compound  symmetry  method  calculated energy band gap [eV]
V(C4O4)F·2H2O  P21/c  HSE  2.97
CaNbB4  P6/mmm  r²SCAN  0.00